Crystal	System	Functional	Remark	Result
the reaction HCHO* → HCO* + H* on Ru(0001) precovered with 2.0 CH2CHCHCH2 per nm²	1.02 nm² cell	harmonic transition-state theory on rev-vdW-DF2	this method missed its lab check on clean surfaces' barriers	log10 kf(200 °C) in s⁻¹ 12.0; log10 kf(300 °C) in s⁻¹ 12.2; log10 kf(400 °C) in s⁻¹ 12.4
fluorite CaF2	O at an interstitial site, in the lowest form on its migration path	PBEsol	a rival form or path lies close; not checked against measurements	Ω_rel at q = 0 8.9 Å^3
gaseous HfCpMe2	name: (cyclopentadienyl)dimethylhafnium	binary-encounter-Bethe (BEB) theory on G0W0 levels//ωB97X-D3(BJ)	not checked against measurements	total cross section for ionization by electron impact at 8 eV 0.463 Å²; total cross section for ionization by electron impact at 10 eV 1.31 Å²; total cross section for ionization by electron impact at 12 eV 2.94 Å²; total cross section for ionization by electron impact at 15 eV 5.95 Å²; total cross section for ionization by electron impact at 20 eV 11.4 Å²; total cross section for ionization by electron impact at 30 eV 18.7 Å²
amorphous gallium-zinc oxide (1:1 Ga:Zn)	O atom (bonded to 2 Ga and 2 Zn; to 1 Ga and 2 Zn without the defect; 2.82 Å from the defect) at interstitial H (charge -1; as H on metal; nearest metals Ga at 1.6 Å, Ga at 2.5 Å, Zn at 2.7 Å, Ga at 2.8 Å and Zn at 3.0 Å)	r²SCAN	not checked against measurements; a learned potential made the glass; usually not the lowest form at this charge; includes a lasting rearrangement of the glass; without the cell's charged background, about 0.2 eV higher per unit of positive charge; with the core hole its sign may differ	ΔEB(O 1s, initial state) with respect to the pristine-film O average -0.59 eV; initial-state oxygen 1s core-electron binding energy minus that of the same atom without the defect -0.05 eV
Si(100)-(2×1)-H phase with all dimers doubly occupied as H–Si–Si–H	band of the C-C stretch of CH3 bonded to C (mixed with the rock of CH3 bonded to C; skeletal bend at C bonded to three C and N; the highest in wavenumber of 3 such; 4 modes per cell) at the reacting site after the step Si-H* + Mo(NtBu)2(NMe2)2 → Si-Mo(NtBu)2(NMe2)* + HNMe2, 1.2 nm² cell	PBEsol	not checked against measurements; the product may have lower forms	infrared band strength per cell for out-of-plane polarisation 6.4 km/mol
(101)-oriented alpha-cristobalite SiO2 with 4.9 Q3 Si-OH surface sites per nm²	band of the antisymmetric Si-C stretch of CH3 bonded to Si (mixed with the rock of CH3 bonded to Si; one mode per cell) at the reacting site before the step O-SiMe3* + ZnEt2 → O-ZnEt* + SiMe3Et (earlier: SiMe3(NMe2) binds at O-H and loses NMe2 as HNMe2), 1.6 nm² cell	r2SCAN+rVV10	such values missed their lab check in r2SCAN+rVV10; less sure, as it couples to atoms that were held	harmonic frequency ω 694 cm^-1; harmonic frequency ω of the deuterated analog (D for H) 558 cm^-1
InP (F-43m) with Mn on 3.12% of the In sites (6.1×10²⁰ cm⁻³)	periodic array of neutral dopants, at the undoped r2SCAN+rVV10 lattice, site symmetry -43m, no spin-orbit coupling	TASK on r2SCAN geometries	not checked against measurements	folding-corrected band slope dE/dk at the Fermi surface relative to the undoped band's 0.94; spectral weight of the unfolded band at the Fermi surface 83 %; Mn contribution to the band at the Fermi level 7.9 %; wavefunction weight of the undoped band on the replaced atom at kF 0.8 %
gaseous RhH(EtCp)Br(CO)	-	ωB97X-D3(BJ)	-	permanent electric dipole moment (μ) 5.52 D
baddeleyite (ZrO2)	Mg dopant on a Zr site next to a Cl dopant on an O site, charge -2, spin 1/2, on the O site with 3 Zr at a mean 2.09 Å, about C1 symmetry	PBEsol on HSE06 geometries	-	N↑ − N↓ summed over all Cl atoms 0.01 electrons; N↑ − N↓ summed over all Mg atoms 0.00 electrons; N↑ − N↓ summed over all O atoms 0.30 electrons; N↑ − N↓ summed over all Zr atoms 0.69 electrons
intergranular diffusion of F along the Σ5 (310)[001] symmetrical tilt boundary in fcc Ir	-	RPBE	the same calculation in r2SCAN missed its lab check	relative stability of substitutional F (energy above the lowest-energy F state there) 0.00 eV; energy of the F_Ir–V_Ir pair relative to the most stable F state there 0.80 eV; energy of F in the interstitial position above its ground-state configuration there 0.18 eV
initially bare ZrN(100), after adsorbing 7.2 Br per nm²	removal of one surface atom as ZrBr4(g), 0.84 nm² cell	RPBE//r2SCAN+rVV10	not checked against measurements; an upper bound	removal energy at the easiest site found, with any ligands taken from the surface 1.65 eV
polar orthorhombic (Pca21) HfO2 with Sr on 3.12% of the cation sites and Ta on 6.25% of the cation sites	stress-free, one quasi-random Hf29Ta2SrO64 cell, uniform polarization reversal with the polar and spacer layers swapping roles	r2SCAN+rVV10	not checked against measurements	energy difference between the reversed and initial states at fixed dopant positions -0.2 meV per formula unit; half the switched polarization along c 53.9 μC/cm²